First-principles data

Sc<sub>3</sub>GaO<sub>6</sub> in R3 | PET-OMat-S (machine-learned potential) | V/N 11 Å³ per atom
SiGe in Imm2, +1% biaxial strain in the (010) plane | Tersoff (force field) | V/N 22 Å³ per atom
CdMnSe2 in R3m | PBE (remark: not the ground state) | V/N 28 Å³ per atom
Ca<sub>3</sub>SiSe in P3m1 | rev-vdW-DF2 | V/N 28 Å³ per atom
Ge3N4 in I-43d | LDA | V/N 11 Å³ per atom
CuZr in Pm-3m | PET-OMat-S (machine-learned potential) | V/N 17 Å³ per atom
TiWAl in P-6m2 | RPBE | V/N 16 Å³ per atom
Hf<sub>4</sub>TiC<sub>2</sub>N<sub>3</sub> in R3m, -0.75% uniaxial strain along [0001] | PBEsol | V/N 11 Å³ per atom